## ordered LiIn0.5Al0.5S2 (I-4)
r2SCAN results
calculated E_gap: 3.47 eV

## Eu3Mg2Cu2P4 (P-3m1)
HSE06 results
remark: doubtful
calculated E_gap: 0.26 eV

## ordered AlP0.25As0.75 (R3m), (0001) plane strained biaxially by -1%
GFN1-xTB (tight binding) results
elastic strain energy: 1.924 meV atom⁻¹
mean in-plane stress σ_∥ (positive = tensile): -1.446 GPa

## Mo2ReSSe5 (Cm), (001) plane strained biaxially by -0.8%
r2SCAN+D3(BJ) results
electronic density of states near the Fermi level (within about 0.2 eV): 0.471 states/eV per atom
elastic strain energy: 1.353 meV atom⁻¹
mean in-plane stress σ_∥ (positive = tensile): -1.278 GPa

## AgHg2GaSe2S2 (Cm)
MS0 results
remark: doubtful: the gap is so narrow that the bands may be crossed or inverted
calculated E_gap: 0.09 eV

## titanium(III) nitride, (111) plane strained biaxially by -1.2%
LAK results
electronic density of states near the Fermi level (within about 0.2 eV): 0.417 states/eV per atom
mean carrier speed at the Fermi energy: 7.134 10⁵ m/s
elastic strain energy: 4.821 meV atom⁻¹
mean in-plane stress σ_∥ (positive = tensile): -7.375 GPa

## Zr3PdZn2 (P4/mmm)
PBEsol results
remark: without LO-TO splitting
highest optical phonon frequency at Γ: 192 cm-1

## Mg3Zn2Se2Te3 (R3m), +2% biaxial strain in the (10-10) plane
PET-MAD-S 1.6 (machine-learned potential) results
elastic strain energy: 5.468 meV atom⁻¹
mean in-plane stress σ_∥ (positive = tensile): 1.482 GPa